First-principles data

When TeSe5 [No. 5] is calculated with DFT (PBE), the lattice constant a is 7.835 Å, the lattice parameter c is 10.42 Å, the crystal density is 4.857 g/cm3, the average nearest-neighbor distance ⟨dNN⟩ is 2.451 Å, the cell angle beta (conventional cell) is 91.12 degrees and the shortest Se–neighbor distance in the first coordination shell is 2.404 Å.